Simulation summary

Calculations on Sr3NpO6 (R-3) with r2SCAN+U yield a sizes of spin moments (with spin-orbit coupling, Np) of 0.99 μB.
With HSE06 hybrid DFT, we obtain for FeCo2Pt9 (P4/mmm) a theoretical band gap of 0.0 eV.
With r2SCAN+rVV10, we obtain for Ba2PF (P3m1) a bulk over shear modulus of 2.84, a longitudinal sound speed of 3.29 km/s, a transverse sound speed of 1.61 km/s, a mean sound speed of 1.81 km/s, a Debye temperature of 169 K and a minimum lattice thermal conductivity of 0.36 W/(m K).
With r2SCAN meta-GGA, we obtain for Lu2Ni21B6 (Fm-3m) a mean Bader charge (Lu) of 1.54 e, a mean Bader charge (Ni) of -0.06 e and a mean Bader charge (B) of -0.30 e.